{"formula": "amorphous Ga-Zn oxide (Ga:Zn = 5:1)", "case": "Ga atom (bonded to 4 O; 2.63 Å from the defect) at an O vacancy (charge +2; the missing O was bonded to 3 Ga; nearest metals Ga at 1.9 Å, Ga at 2.6 Å, Ga at 2.8 Å, Ga at 3.0 Å and Ga at 3.0 Å)", "xc": "LAK on r²SCAN geometries", "remark": "such values missed their lab check; a learned potential made the glass; includes a lasting rearrangement of the glass", "⁷¹Ga quadrupolar coupling constant C_Q [MHz]": 24.7}
{"formula": "In-Ga-O in the amorphous phase (In:Ga at. ratio 1:2)", "case": "Ga atom (bonded to 4 O; 3.14 Å from the defect) at an O vacancy with one H 4.3 Å away (charge +1; as H on metal; the missing O was bonded to 1 In and 2 Ga; the metals nearest to the vacant site are Ga at 1.9 Å, In at 2.0 Å, Ga at 2.3 Å, In at 2.9 Å and Ga at 3.5 Å)", "xc": "HSE06 on r²SCAN geometries", "remark": "such values missed their lab check; a learned potential made the glass; the sign means little, as η is near 1", "⁷¹Ga quadrupolar coupling constant C_Q [MHz]": -13.7}